1. Hf2Si (No. 140), 0.2 at.% excess Hf: r2SCAN + dilute-defect thermodynamics (remark: this method missed its lab check on diffusion in compounds; a lower path may exist) Q_eff (Hf interstitial, ∥ c, 300 °C), formation plus migration 7.04 eV